compound	symmetry	method	result
Cd2Hg3STe4	R3m	PET-MAD-S 1.6+D3(BJ) (machine-learned potential)	volume 32.7 Å³ per atom
rhombohedral yttrium rhodium hydride YRhH6	R-3m, rhombohedral	r²SCAN	average electron effective mass 0.54 m_e